Simulation summary

We ran B2GP-PLYP-D3(BJ)//ωB97X-D3(BJ) on the vapor-phase elimination of atomic O from NbO(OH)3 to give Nb(OH)3 (remark: not checked against measurements; a ground state's spin is unsure) and found that its 0 K bond dissociation energy is 8.01 eV.

We ran r²SCAN+rVV10 on atomic O adsorbed on diamond(100)-(2×1), with one H on each dimer atom (coverage 0.99 per nm², reacted: OH (with H from the surface, on C)) (remark: not checked against measurements) and found that its reaction energy for chemisorption from the gas, with reaction at the surface (negative = exothermic) is -4.53 eV and its reactive adsorption energy (against half a free O2 molecule) is -1.70 eV.